unsupported 8-cation-layer (011) slab cleaved from ferroelectric o-ZrO2 (Pca21), bulk P along [001], HCl surface density of 3 per 38 Å² on each of the two faces
functional: r2SCAN+rVV10
remark: not checked against measurements; it may have no barrier to the lower form; only metastable
polar displacement in the film's middle as a share of the bulk's (along the bulk's direction): 47 %
polar displacement of the cations relative to the anions in the film's middle (in-plane magnitude): 0.137 Å
polar displacement of the cations relative to the anions in the film's middle (toward the positive face): 0.053 Å

free-standing wurtzite (P6_3mc) GaN(0001) slab with 6 cation layers, (2×2) surface cell, NH2⁻ on the positive face and H⁺ on the negative face, 4 of each added per 35 Å²
functional: r2SCAN+rVV10
remark: not checked against measurements
polar displacement in the film's middle as a share of the bulk's (along the bulk's direction): 109 %
polar displacement of the cations relative to the anions in the film's middle (in-plane magnitude): 0.000 Å
polar displacement of the cations relative to the anions in the film's middle (toward the positive face): 0.699 Å